Computed values

Within rev-vdW-DF2, the band of the antisymmetric Si-H stretch of SiH3 bonded to O (one mode per cell) at the reacting site after the step Hf-O-H* + SiH3(NiPr2) → Hf-O-SiH3* + HNiPr2 (earlier: HfCl4 binds at O-H and loses Cl as HCl, then H2O replaces the grafted group's Cl with OH, releasing HCl (three times)) on hydroxylated (101) face of α-cristobalite SiO<sub>2</sub> with 4.9 OH nm⁻² present as single silanols (A<sub>cell</sub> = 1.6 nm²) (remark: such values missed their lab check in r2SCAN+rVV10; the product may have lower forms) is found to have a harmonic frequency of 2150 1/cm.

The band of the Si-Br stretch of Br bonded to Si (mixed with the motion of the slab's own bonds; 8 modes per cell) on Si(100)-(2×1), with one Br on each dimer atom (1.2 nm² cell) was studied in r²SCAN+rVV10 (remark: less sure, as it couples to atoms that were held), where its harmonic freq. (intensity-weighted avg.) equals 473 1/cm.

Interstitial H in zinc-blende CdTe (space group F-43m) (charge -1, C2v symmetry, local vibrational mode: the 3rd highest of 3, a bend or wag of H across its bonds to Cd and Cd) was studied in HSE06 at r²SCAN's lattice, where its harmonic vibrational frequency (64-site supercell, single k-point) equals 556 1/cm.

Within HSE06 at r²SCAN's lattice, a N interstitial defect neighboring substitutional F on the O site in m-hafnium oxide (charge 0, at a 3-fold site of O, C1 symmetry, local vibrational mode: the only one, mainly a stretch of O-N) (remark: its lab check passed, but had no case like this) is found to have a harmonic vibrational frequency of 940 1/cm.

Within PBEsol, the band of the free N-H stretch of weakly hydrogen-bonded NH2 bonded to Si (one mode per cell) at the reacting site after the step N-HfCl3* + NH3 → N-HfCl2(NH2)* + HCl (earlier: HfCl4 binds at N-H and loses Cl as HCl) on β-Si3N4(0001) with 6.0 NH2 and 6.0 NH per nm² (1.5 nm² cell) (remark: such values missed their lab check in r2SCAN+rVV10; the product may have lower forms) is found to have a harmonic frequency of 3471 1/cm.